Calculated properties

Q: What does r²SCAN give for fluorine incorporated in place of oxygen in a low-density amorphous InGaZnO4 network (mass density 5.53 g/cm³) (charge +1, as a fluoride ion, with F bonded to In at 2.15 Å, In at 2.19 Å, Zn at 2.34 Å) (remark: a learned potential made the glass)?
A: The largest harmonic vibrational wavenumber with only the defect atoms free to move is 405 cm^-1 and the Bader partial charge on that fluorine is -0.78 e.